At the DFT-r2SCAN level, Mg4Rh3Zn in I4/mmm, No. 139 shows an interband ε2 (3 eV) of 8.4 and an interband ε2 (5 eV) of 4.6.
According to DFT-r2SCAN, HfS3Sc in P21/m, No. 11 has an elastic constant (C44) of 51.2 GPa, an elastic constant (C55) of 38.0 GPa, an elastic constant (C66) of 31.2 GPa, an elastic constant (C15) of 1.7 GPa, an elastic constant (C25) of 6.7 GPa and an elastic constant (C35) of 27.9 GPa.